Relaxed structures from a DFT study of the reaction SiH2Br2(g) → SiH2Br* + Br* (dissociative adsorption) at the two atoms of one dimer (bare Ge and bare Ge) on otherwise H-covered Ge(001)-2×1

They can include metastable forms and reference structures, such as a clean host or a free molecule. Learned potentials proposed many of the starting structures, and made any amorphous part.

A slab (Br2Ge112H48Si), relaxed in r2SCAN+rVV10 with the first 64 atoms held:
163
Lattice="16.001 0 0 0 16.001 0 0 0 27.5" pbc="T T F"
H 2 0.829 6
H 6 0.829 6
H 10.001 0.829 6
H 14.001 0.829 6
H 2 3.171 6
H 6 3.171 6
H 10.001 3.171 6
H 14.001 3.171 6
H 2 4.829 6
H 6 4.829 6
H 10.001 4.829 6
H 14.001 4.829 6
H 2 7.171 6
H 6 7.171 6
H 10.001 7.171 6
H 14.001 7.171 6
H 2 8.83 6
H 6 8.83 6
H 10.001 8.83 6
H 14.001 8.83 6
H 2 11.172 6
H 6 11.172 6
H 10.001 11.172 6
H 14.001 11.172 6
H 2 12.83 6
H 6 12.83 6
H 10.001 12.83 6
H 14.001 12.83 6
H 2 15.172 6
H 6 15.172 6
H 10.001 15.172 6
H 14.001 15.172 6
Ge 2 2 7
Ge 6 2 7
Ge 10.001 2 7
Ge 14.001 2 7
Ge 2 6 7
Ge 6 6 7
Ge 10.001 6 7
Ge 14.001 6 7
Ge 2 10.001 7
Ge 6 10.001 7
Ge 10.001 10.001 7
Ge 14.001 10.001 7
Ge 2 14.001 7
Ge 6 14.001 7
Ge 10.001 14.001 7
Ge 14.001 14.001 7
Ge 0 2 8.414
Ge 4 2 8.414
Ge 8.001 2 8.414
Ge 12.001 2 8.414
Ge 0 6 8.414
Ge 4 6 8.414
Ge 8.001 6 8.414
Ge 12.001 6 8.414
Ge 0 10.001 8.414
Ge 4 10.001 8.414
Ge 8.001 10.001 8.414
Ge 12.001 10.001 8.414
Ge 0 14.001 8.414
Ge 4 14.001 8.414
Ge 8.001 14.001 8.414
Ge 12.001 14.001 8.414
Ge 4.032 0 9.823
Ge 7.968 0 9.824
Ge 12.031 0 9.823
Ge 15.97 0 9.823
Ge 4.032 4 9.823
Ge 7.965 4 9.822
Ge 12.028 4 9.822
Ge 15.972 3.998 9.817
Ge 4.031 8 9.824
Ge 7.966 8.001 9.824
Ge 12.032 8 9.822
Ge 15.973 8.001 9.822
Ge 4.033 12.001 9.823
Ge 7.967 12 9.824
Ge 12.035 12.002 9.819
Ge 15.977 12.002 9.82
Ge 1.999 3.997 11.148
Ge 9.993 4.001 11.15
Ge 9.999 8.002 11.148
Ge 10.004 12.008 11.143
Ge 10 0.002 11.151
Ge 2.001 8 11.153
Ge 2.004 11.997 11.152
Ge 2.001 15.998 11.15
Ge 6 0 11.324
Ge 14 -0.001 11.32
Ge 5.999 4.002 11.326
Ge 14.003 3.99 11.308
Ge 5.998 8.003 11.326
Ge 14.002 8.001 11.315
Ge 5.998 11.998 11.325
Ge 14.007 12.009 11.309
Ge 1.999 1.998 12.512
Ge 9.999 2.003 12.516
Ge 1.994 5.996 12.509
Ge 9.986 6.003 12.514
Ge 2.008 9.998 12.52
Ge 10.005 10.006 12.504
Ge 2.002 13.998 12.514
Ge 10.002 14.002 12.514
Ge 5.998 2.001 12.787
Ge 14.001 1.999 12.782
Ge 5.988 6.003 12.792
Ge 14.012 5.988 12.759
Ge 5.992 10 12.794
Ge 14.017 10.01 12.764
Ge 5.999 13.999 12.787
Ge 14.004 14.001 12.782
Ge 11.9 5.959 14.04
Ge 11.906 10.04 14.049
Ge 0.117 1.997 14.071
Ge 3.879 1.998 14.075
Ge 8.118 2.001 14.078
Ge 11.883 1.999 14.073
Ge 0.11 5.993 14.065
Ge 3.868 5.999 14.076
Ge 8.106 5.995 14.092
Ge 0.117 10.003 14.067
Ge 3.88 9.99 14.098
Ge 8.122 10.01 14.061
Ge 0.12 13.998 14.072
Ge 3.881 13.996 14.077
Ge 8.12 13.999 14.073
Ge 11.885 14.001 14.071
Ge 11.254 7.995 15.225
Ge 11.251 -0.001 15.334
Ge 0.744 3.998 15.332
Ge 3.239 3.997 15.335
Ge 8.757 3.996 15.349
Ge 11.252 3.995 15.343
Ge 0.72 7.996 15.322
Ge 3.209 7.987 15.341
Ge 8.751 8.013 15.333
Ge 0.749 11.998 15.336
Ge 3.245 11.998 15.345
Ge 8.756 12.002 15.339
Ge 11.249 12.008 15.343
Ge 0.75 15.998 15.333
Ge 3.246 15.998 15.335
Ge 8.755 15.999 15.336
H 3.78 0 16.777
H 11.788 0.001 16.775
H 0.204 4 16.772
H 3.774 4 16.777
H 8.225 3.999 16.793
H 11.801 4.014 16.777
H 0.18 7.993 16.761
H 3.689 7.956 16.796
H 0.205 11.997 16.774
H 3.777 12.007 16.788
H 8.22 12 16.779
H 11.799 11.996 16.777
H 0.213 15.999 16.774
H 8.22 15.998 16.778
Br 12.052 7.938 17.446
Si 8.223 8.378 17.616
Br 6.188 9.305 17.702
H 9.161 9.374 18.179
H 8.202 7.157 18.454

A slab (Br2Ge112H48Si), relaxed in r2SCAN+rVV10 with the first 64 atoms held:
163
Lattice="16.001 0 0 0 16.001 0 0 0 27.5" pbc="T T F"
H 2 0.829 6
H 6 0.829 6
H 10.001 0.829 6
H 14.001 0.829 6
H 2 3.171 6
H 6 3.171 6
H 10.001 3.171 6
H 14.001 3.171 6
H 2 4.829 6
H 6 4.829 6
H 10.001 4.829 6
H 14.001 4.829 6
H 2 7.171 6
H 6 7.171 6
H 10.001 7.171 6
H 14.001 7.171 6
H 2 8.83 6
H 6 8.83 6
H 10.001 8.83 6
H 14.001 8.83 6
H 2 11.172 6
H 6 11.172 6
H 10.001 11.172 6
H 14.001 11.172 6
H 2 12.83 6
H 6 12.83 6
H 10.001 12.83 6
H 14.001 12.83 6
H 2 15.172 6
H 6 15.172 6
H 10.001 15.172 6
H 14.001 15.172 6
Ge 2 2 7
Ge 6 2 7
Ge 10.001 2 7
Ge 14.001 2 7
Ge 2 6 7
Ge 6 6 7
Ge 10.001 6 7
Ge 14.001 6 7
Ge 2 10.001 7
Ge 6 10.001 7
Ge 10.001 10.001 7
Ge 14.001 10.001 7
Ge 2 14.001 7
Ge 6 14.001 7
Ge 10.001 14.001 7
Ge 14.001 14.001 7
Ge 0 2 8.414
Ge 4 2 8.414
Ge 8.001 2 8.414
Ge 12.001 2 8.414
Ge 0 6 8.414
Ge 4 6 8.414
Ge 8.001 6 8.414
Ge 12.001 6 8.414
Ge 0 10.001 8.414
Ge 4 10.001 8.414
Ge 8.001 10.001 8.414
Ge 12.001 10.001 8.414
Ge 0 14.001 8.414
Ge 4 14.001 8.414
Ge 8.001 14.001 8.414
Ge 12.001 14.001 8.414
Ge 4.034 0 9.824
Ge 7.971 0 9.823
Ge 12.037 0 9.819
Ge 15.974 0 9.819
Ge 4.029 4 9.822
Ge 7.966 4.001 9.824
Ge 12.03 4.001 9.823
Ge 15.965 4.001 9.823
Ge 4.03 8 9.824
Ge 7.972 8.001 9.823
Ge 12.039 8 9.823
Ge 15.969 8.001 9.821
Ge 4.029 12.001 9.822
Ge 7.966 12 9.824
Ge 12.03 11.999 9.823
Ge 15.965 12 9.823
Ge 2.002 0 11.149
Ge 10.006 0 11.144
Ge 1.998 4 11.148
Ge 10.004 8 11.148
Ge 1.998 12.001 11.147
Ge 9.996 3.998 11.152
Ge 1.999 8.001 11.151
Ge 9.996 12.002 11.153
Ge 6.004 0 11.324
Ge 14.007 0 11.313
Ge 5.997 3.998 11.322
Ge 13.997 4.005 11.321
Ge 6.003 8 11.319
Ge 14.007 8 11.323
Ge 5.997 12.003 11.322
Ge 13.997 11.996 11.321
Ge 2.001 2 12.511
Ge 10.01 1.996 12.509
Ge 1.998 5.999 12.512
Ge 10.037 6.006 12.522
Ge 1.998 10.003 12.512
Ge 10.037 9.993 12.524
Ge 2.002 14.001 12.511
Ge 10.01 14.004 12.509
Ge 6.004 2.001 12.789
Ge 14.005 1.998 12.772
Ge 5.985 6.004 12.784
Ge 13.98 6.001 12.786
Ge 5.985 9.997 12.783
Ge 13.98 10 12.785
Ge 6.004 14 12.789
Ge 14.004 14.003 12.772
Ge 0.117 2 14.067
Ge 3.882 2 14.073
Ge 8.13 1.997 14.069
Ge 11.895 2.003 14.065
Ge 0.103 5.997 14.055
Ge 3.872 6.004 14.087
Ge 8.105 5.961 14.08
Ge 11.891 6.103 14.122
Ge 11.891 9.898 14.122
Ge 0.103 10.005 14.055
Ge 3.872 9.998 14.086
Ge 8.103 10.04 14.082
Ge 0.117 14.002 14.067
Ge 3.882 14.001 14.074
Ge 8.13 14.004 14.07
Ge 11.895 13.997 14.065
Ge 9.097 8 14.998
Ge 0.749 0 15.329
Ge 3.245 0 15.334
Ge 8.769 0 15.333
Ge 11.265 0 15.327
Ge 0.74 4.003 15.326
Ge 3.235 3.996 15.335
Ge 8.815 3.98 15.334
Ge 11.307 4.03 15.304
Ge 0.717 8.001 15.31
Ge 3.202 8.002 15.333
Ge 0.741 11.998 15.326
Ge 3.236 12.005 15.335
Ge 8.813 12.021 15.335
Ge 11.306 11.971 15.305
Ge 11.508 8.001 15.74
H 0.214 0 16.772
H 3.78 0.001 16.776
H 8.232 -0.001 16.776
H 11.798 0.001 16.77
H 0.206 4.001 16.769
H 3.763 3.988 16.782
H 8.272 3.983 16.773
H 11.803 3.989 16.762
H 0.186 8 16.754
H 3.677 8.005 16.791
H 0.206 11.999 16.769
H 3.764 12.013 16.782
H 8.27 12.017 16.773
H 11.803 12.013 16.762
H 8.325 7.991 16.984
Br 6.032 6.166 17.639
Br 6.048 9.818 17.681
Si 7.212 7.983 17.993
H 7.762 7.964 19.36

A slab (Br2Ge112H48Si), relaxed in r2SCAN+rVV10 with the first 64 atoms held:
163
Lattice="16.001 0 0 0 16.001 0 0 0 27.5" pbc="T T F"
H 2 0.829 6
H 6 0.829 6
H 10.001 0.829 6
H 14.001 0.829 6
H 2 3.171 6
H 6 3.171 6
H 10.001 3.171 6
H 14.001 3.171 6
H 2 4.829 6
H 6 4.829 6
H 10.001 4.829 6
H 14.001 4.829 6
H 2 7.171 6
H 6 7.171 6
H 10.001 7.171 6
H 14.001 7.171 6
H 2 8.83 6
H 6 8.83 6
H 10.001 8.83 6
H 14.001 8.83 6
H 2 11.172 6
H 6 11.172 6
H 10.001 11.172 6
H 14.001 11.172 6
H 2 12.83 6
H 6 12.83 6
H 10.001 12.83 6
H 14.001 12.83 6
H 2 15.172 6
H 6 15.172 6
H 10.001 15.172 6
H 14.001 15.172 6
Ge 2 2 7
Ge 6 2 7
Ge 10.001 2 7
Ge 14.001 2 7
Ge 2 6 7
Ge 6 6 7
Ge 10.001 6 7
Ge 14.001 6 7
Ge 2 10.001 7
Ge 6 10.001 7
Ge 10.001 10.001 7
Ge 14.001 10.001 7
Ge 2 14.001 7
Ge 6 14.001 7
Ge 10.001 14.001 7
Ge 14.001 14.001 7
Ge 0 2 8.414
Ge 4 2 8.414
Ge 8.001 2 8.414
Ge 12.001 2 8.414
Ge 0 6 8.414
Ge 4 6 8.414
Ge 8.001 6 8.414
Ge 12.001 6 8.414
Ge 0 10.001 8.414
Ge 4 10.001 8.414
Ge 8.001 10.001 8.414
Ge 12.001 10.001 8.414
Ge 0 14.001 8.414
Ge 4 14.001 8.414
Ge 8.001 14.001 8.414
Ge 12.001 14.001 8.414
Ge 4.032 0 9.823
Ge 7.972 0 9.823
Ge 12.036 -0.001 9.821
Ge 15.971 0 9.821
Ge 4.026 4 9.821
Ge 7.969 4.001 9.824
Ge 12.03 4.003 9.827
Ge 15.962 4.002 9.826
Ge 4.027 8 9.82
Ge 7.973 8 9.82
Ge 12.041 7.999 9.823
Ge 15.965 8 9.823
Ge 4.027 12.002 9.82
Ge 7.971 12 9.823
Ge 12.036 12.001 9.822
Ge 15.963 12 9.825
Ge 2.001 0 11.15
Ge 1.996 4 11.149
Ge 1.997 8.001 11.149
Ge 10.006 8.001 11.143
Ge 1.997 12.001 11.147
Ge 10.004 12.006 11.148
Ge 10.005 15.998 11.145
Ge 9.997 4.004 11.158
Ge 14.005 -0.001 11.319
Ge 5.997 3.994 11.314
Ge 13.995 4.011 11.333
Ge 6.001 7.999 11.309
Ge 14.005 8.001 11.331
Ge 5.998 12.007 11.312
Ge 13.998 11.991 11.331
Ge 6.002 15.999 11.32
Ge 2 2.001 12.513
Ge 10.011 1.995 12.507
Ge 1.994 6 12.512
Ge 10.038 6.015 12.529
Ge 1.997 10.002 12.51
Ge 10.05 9.997 12.508
Ge 2 14 12.512
Ge 10.007 14.002 12.513
Ge 6 1.998 12.781
Ge 14.003 1.999 12.778
Ge 5.984 6 12.768
Ge 13.975 6.008 12.806
Ge 5.987 10 12.761
Ge 13.977 9.994 12.805
Ge 6.002 14 12.784
Ge 14.001 14 12.78
Ge 8.113 10.035 14.029
Ge 0.118 2 14.072
Ge 3.883 1.999 14.072
Ge 8.125 1.987 14.058
Ge 11.891 2.003 14.071
Ge 0.11 6.004 14.07
Ge 3.877 6 14.072
Ge 8.096 5.965 14.068
Ge 11.877 6.116 14.146
Ge 11.877 9.887 14.138
Ge 0.112 10 14.067
Ge 3.882 10.005 14.067
Ge 0.118 13.999 14.071
Ge 3.883 14 14.071
Ge 8.123 13.996 14.072
Ge 11.888 13.99 14.074
Ge 9.042 8.007 15.035
Ge 0.752 -0.001 15.332
Ge 3.248 -0.001 15.333
Ge 0.748 4.004 15.332
Ge 3.244 3.999 15.333
Ge 8.8 3.975 15.313
Ge 11.294 4.03 15.309
Ge 0.752 8.002 15.332
Ge 3.247 8.006 15.325
Ge 0.752 11.997 15.331
Ge 3.248 12.002 15.332
Ge 8.79 11.998 15.325
Ge 11.286 11.964 15.313
Ge 8.762 15.996 15.332
Ge 11.258 15.999 15.33
Ge 11.47 8.005 15.78
H 5.987 5.887 16.594
H 8.24 3.969 16.748
H 0.22 -0.001 16.775
H 3.785 0 16.775
H 8.221 0.004 16.773
H 11.786 0.001 16.776
H 0.22 4 16.777
H 3.784 4.004 16.777
H 11.773 3.984 16.772
H 0.228 8.002 16.778
H 3.79 8.015 16.766
H 0.221 11.999 16.775
H 3.789 11.996 16.773
H 8.22 11.961 16.755
H 11.777 12.008 16.771
Br 7.346 8.43 17.503
Si 6.5 6.389 17.883
H 7.586 5.582 18.459
Br 4.861 6.536 19.338
